{"compound": "Ag_1 on Cu(110)", "method": "transition-state theory on r2SCAN+rVV10", "remark": "this method missed its lab check on barriers", "rate per path of hopping in the easiest direction (25 °C) [s⁻¹]": 3e+07, "rate per path of hopping in the easiest direction (100 °C) [s⁻¹]": 2.7e+08, "rate per path of hopping in the easiest direction (250 °C) [s⁻¹]": 3.3e+09, "rate per path of hopping in the easiest direction (400 °C) [s⁻¹]": 1.3e+10}
{"compound": "Ge(100)-(2×1), with one SH and one H on each dimer, and every SH on the same side of the row", "system": "band of the bend of SH bonded to Ge (2 modes per cell) at the reacting site before the step S-H* + MoO2Cl2 → S-MoO2Cl* + HCl, 1.3 nm² cell", "method": "PBEsol", "remark": "not checked against measurements; rough, from few k-points", "infrared intensity (per cell, summed over both in-plane directions) [km/mol]": 300}
{"compound": "a-CaMgSi₂O₆", "system": "reaction Ca-O + NH3 → Ca-NH2 + H-O of one molecule with one Ca-O bond, lowest found in a search over such bonds", "method": "PBE0-D3(BJ) on r2SCAN+rVV10 geometries", "remark": "the same calculation in r2SCAN+rVV10 missed its lab check on reaction energies; a learned potential made the glass; the search is unsure in glasses with a metal; the attacked bond doesn't fully break", "reaction energy (from the free gas and the empty glass, negative if favourable) [eV]": 0.37}
{"compound": "amorphous In-Ga-Zn oxide (In:Ga:Zn = 4:1:1)", "system": "O atom (bonded to 3 In; 2.85 Å from the defect) at an O vacancy holding one H (charge -1; as H on metal; the missing O was bonded to 4 In; nearest metals In at 1.6 Å, In at 2.0 Å, In at 2.3 Å, In at 2.7 Å and In at 3.8 Å)", "method": "r²SCAN", "remark": "not checked against measurements; a learned potential made the glass; it may ionize in a larger cell; metals trap two of the electrons, and in HSE06 such forms are almost never as stable as charge +1; without the cell's charged background, about 0.2 eV higher per unit of positive charge; with the core hole its sign may differ", "initial-state O 1s binding-energy shift (relative to its element's mean in the defect-free film) [eV]": 0.02, "initial-state O 1s binding-energy shift (relative to the same atom without the defect) [eV]": 0.30}